the aqueous oxidation of the Si-Si bond of SiH2(SiH3)-SiH3 (a cluster model of silicon) by H2O2 with HCl, 3 further explicit waters, etchant at 1 mol/L, its parts already together, one-step oxidation | PBE0-D3(BJ)/SMD//B3LYP-D4 (remark: this method missed its lab check) | ΔGRC relative to isolated reactants (T = 25 °C) 29.4 kJ mol⁻¹ | Gibbs energy of the transition state relative to the separated reactants (2 Si-O bonds form, Si-Si breaks, O-O breaks and H transfer, 25 °C) 126.0 kJ/mol | ΔGPC relative to isolated reactants (T = 25 °C) -443.6 kJ mol⁻¹
InGaZnO₄ in a low-density amorphous state at 5.24 g/cm³, In atom (bonded to 6 O; 3.64 Å from the defect) at an O vacancy holding one H (charge -1; as H on metal; the missing O was bonded to 1 In, 2 Ga and 1 Zn; nearest metals Zn at 1.6 Å, In at 2.0 Å, Ga at 2.3 Å, In at 3.2 Å and Ga at 3.4 Å) | DFT-r2SCAN (remark: such values missed their lab check, which had only other elements; a learned potential made the glass; it may ionize in a larger cell; metals trap two of the electrons, and in HSE06 such forms are almost never as stable as charge +1) | ¹¹⁵In nuclear quadrupole coupling constant (C_Q) 269 MHz | EFG tensor asymmetry 0.74